* TaCo2Al (Fm-3m), Sr substituting for Ta, 1 in 8: r²SCAN substitution energy E_sub 4.2 eV
* Y4Zn3In (R-3m), Al substituting for In, 1 in 4: r2SCAN+SOC (remark: doubtful: it includes the strain energy of another functional's geometry) substitution energy E_sub 0.3 eV
* orthorhombic In4NAs3 (Amm2, no. 38), phosphorus-on-arsenic substitution (site 1 of 2), 1 out of 12: GGA-PBEsol substitution energy E_sub -0.1 eV
* B2 AlIr (Pm-3m, no. 221), gallium-on-iridium substitution, 1 out of 16: MACE-MPA-0 (machine-learned potential) substitution energy E_sub 2.7 eV
* monoclinic Ni2Pt3Fe4Mn (C2/m, no. 12), cobalt-on-nickel substitution, 1 out of 6: r²SCAN (remark: doubtful: the cells may differ in a second way, such as a distortion that only some of them made, so their differences needn't come from the stated change) substitution energy E_sub 0.1 eV
* chalcopyrite CuBS2, aluminum-on-boron substitution, 1 out of 10: PET-OMAD-S (machine-learned potential) substitution energy E_sub -1.2 eV
* trigonal SnHf2S5Se (P3m1, no. 156), bromine-on-selenium substitution, 1 out of 4: mBEEF (remark: doubtful: it includes the strain energy of another functional's geometry) substitution energy E_sub 0.1 eV
* Ba4SrCa3 (P4/mmm), Zr substituting for Sr, 1 in 4: r²SCAN substitution energy E_sub 2.2 eV
* tetragonal GeSe2 (I-42d, no. 122), lithium-on-germanium substitution, 1 out of 10: r²SCAN substitution energy E_sub 1.7 eV
* infinite-layer CuCaO2, tantalum-on-calcium substitution, 1 out of 8: r2SCAN+D3(BJ)+SOC (remark: doubtful: it includes the strain energy of another functional's geometry) substitution energy E_sub 0.3 eV
* cubic Al2CuRh (Fm-3m, no. 225), lead-on-aluminum substitution, 1 out of 16: r²SCAN substitution energy E_sub 3.0 eV
* trigonal Al4In2As3Sb3 (P3m1, no. 156), tin-on-antimony substitution (site 3 of 3), 1 out of 12: GGA-PBEsol substitution energy E_sub 0.5 eV
* tetragonal SnMg2SiP4 (I-4, no. 82), germanium-on-tin substitution, 1 out of 8: MS1 (remark: doubtful: it includes the strain energy of another functional's geometry) substitution energy E_sub 0.0 eV
* tetragonal Pt9YMg2 (P4/mmm, no. 123), silver-on-magnesium substitution, 1 out of 4: OFR2 (remark: doubtful: it includes the strain energy of another functional's geometry) substitution energy E_sub 2.5 eV
* tetragonal ZnAgPS4 (I-4, no. 82), arsenic-on-phosphorus substitution, 1 out of 5: PBEsol+D3(BJ) (remark: doubtful: it includes the strain energy of another functional's geometry) substitution energy E_sub 1.0 eV
* ZrReSe4, Bi substituting for Re in a sheet, 1 in 6: PET-OMat-S (machine-learned potential) substitution energy E_sub 0.5 eV